formula & symmetry & functional & volume per atom [Å^3/atom] \\
\hline
SnPdS & Pca21 & r²SCAN & 19.6 \\
Sn2Al2La & Fmmm & PET-OMat-S (machine-learned potential) & 25.5 \\